DFT results

Compound	Space group	Method	Remark	Mixing enthalpy with respect to P1 BaSbH and P1 SrSbH [meV/atom]
ordered Ba0.25Sr0.75SbH	P1	DFT (PBEsol)	doubtful: the cell and its end members may not have kept one structure	5.192